| Compound | Space group | System | Method | ΔM_tot of the cell on adding one Co atom [Bohr magnetons] |
|---|---|---|---|---|
| Hg₃BeSe₄ | I-42m | Co at an interstitial site | r²SCAN+rVV10 | 2.87 |
| Ni₅B₂ | C2/c | Co at an interstitial site | PBEsol | 0.00 |
| B20 NiSi | P213 | interstitial Co | r2SCAN | 0.00 |
| AgIn3P2Te2 | P-4m2 | interstitial Co | r²SCAN+rVV10 | 2.87 |